Q: What does rev-vdW-DF2 give for the reaction TiCpCl3* + SiH3* → TiCpCl2* + SiH3Cl* on Si/Ti-terminated C54-TiSi2(131) (axes a < b < c) (remark: a much lower path may exist)?
A: The Ti-Cl distance in the transition state (breaking bond) is 3.31 Å, the Cl-Si distance in the transition state (forming bond) is 2.20 Å, the magnitude of the transition state's imaginary frequency (rigid slab) is 45 cm-1, the net Bader charge on the adsorbate in the transition state is -0.50 e and the zero-point correction to the forward barrier is 0.04 eV.